[r2SCAN with semicore states] amorphous In-Ga-Zn-O (In:Ga:Zn = 1:2:1), O atom (bonded to 1 In, 1 Ga and 1 Zn at 1.84 to 2.05 Å), defect-free, quenched sample 2 (remark: such values missed their lab check; a learned potential made the glass): ¹⁷O quadrupolar coupling constant C_Q = 5.60 MHz
[transition-state theory on ωB97M(2)//PBE0-D3(BJ)] gas-phase reaction WF6 + SiH4 → WHF5 + SiH3F (remark: not checked against measurements): common logarithm of the pseudo-unimolecular rate constant in s⁻¹ at 200 °C with the co-reactant at 100 Pa = -9.1, common logarithm of the pseudo-unimolecular rate constant in s⁻¹ at 300 °C with the co-reactant at 100 Pa = -7.0, common logarithm of the pseudo-unimolecular rate constant in s⁻¹ at 400 °C with the co-reactant at 100 Pa = -5.4
[ωB97M-V/SMD//B3LYP-D4] first transition state in the aqueous cleavage of the Si-N bond of Si(NH2)3-N(SiH3)2 (a cluster model of silicon nitride) by HF2⁻ with NH4⁺, 3 further explicit waters, etchant at 1 mol/L, its parts already together, associative path; at this point: Si-F forms: WBI of the Si–N bond to the leaving group = 0.78, partial charge on the central Si from IAO population analysis = 1.74 e, IAO-derived partial atomic charge on the N being displaced = -1.32 e, WBI of the forming Si–F bond = 0.12
[ωB97M-V//ωB97X-D3(BJ)] gaseous CrOCl⁻, anion of: chlorooxochromium: spin multiplicity of the ground state = 5
[r2SCAN+rVV10 with HSE06 band edges] AlSb (F-43m), interstitial Co, with the pure elements as reservoirs (remark: a lower state may be missing; not checked against measurements): formation energy ΔEf with the Fermi level at the center of the bandgap = 1.70 eV, energetically most favorable charge state, Fermi level halfway between VBM and CBM = 1 e
[transition-state theory on rev-vdW-DF2//r2SCAN+rVV10] clean platinum (111) surface, reaction Mo(MeCp)(CO)2(NO) → Mo(MeCp)(CO)2* + NO* (Mo(MeCp)(CO)2(NO) = dicarbonyl(methylcyclopentadienyl)(nitrosyl)molybdenum), 1.07 nm² cell, gas at 10 Pa (remark: this method missed its lab check on sticking probabilities; its electronic state is in doubt): log10 of the rate constant from the adsorbed state in s⁻¹ at 250 °C = 11.3
[r²SCAN] wurtzite Al0.67Sc0.33N containing 16.7 at.% yttrium relative to total cations, (0001) film at -3% biaxial strain, one quasi-random Al24Sc16Y8N48 cell (remark: not checked against measurements): a = 3.302 Å, c-axis lattice constant = 5.247 Å
[RPBE//rev-vdW-DF2] Rh(CH2CHCCH2) adsorbed on Rh(211) (remark: the same calculation in rev-vdW-DF2 missed its lab check): formation energy relative to Rh(s), CH4(g) and H2(g) = 4.41 eV
[RPBE//rev-vdW-DF2] elementary step Al(CH3)2Cl* + RuF5* → Al(CH3)2ClF* + RuF4* on Al-terminated RuAl(100) (remark: this method puts whole depositions too far uphill): reaction energy for separately adsorbed reactants and products = -2.20 eV
[r2SCAN+rVV10] clean ruthenium (0001) surface, reaction Ru(tmm)(CO)3 → C7H5O3Ru* + H* (by C-H scission; Ru(tmm)(CO)3 = tricarbonyl(trimethylenemethane)ruthenium) at a full inhibitor layer of benzenethiol (bound by PhSH → C6H5* + S* + ½ H2; 1.9 per nm²), 1.57 nm² cell (remark: not checked against measurements; the inhibitors move aside, over an unknown barrier): transition-state level, with the zero of energy at the separated reactants = 1.04 eV, Ea from the adsorbed state = 1.68 eV, change in transition-state energy due to the inhibitor (inhibited − uninhibited, most favorable site on each) = 4.67 eV, reaction energy from the separated reactants to the adsorbed products = 0.67 eV
[ωB97X-D3(BJ)] transition state of the gas-phase oxygen transfer MoCl4 + N2O → MoOCl4 + N2, singlet path (remark: spin-contaminated): absolute value of the imaginary frequency = 1394 1/cm, length of the additional Mo-N bond between the two reactants = 3.00 Å, Mayer bond order of the extra molybdenum–nitrogen bond connecting the two reactant fragments = 0.13, Hirshfeld charge of the first reactant fragment = -0.04 e, magnitude of the net spin population on the first reactant's atoms = 0.10
[RPBE on rescaled rev-vdW-DF2 geometries] substitutional Ag on one Si site 2.7 Å below the Si-terminated IrSi(011) surface, axes b < a < c (remark: the same calculation in rev-vdW-DF2 missed its lab check on pure metals): substitution energy E_sub (Ag on the Si site, elemental solid reference states) = 3.57 eV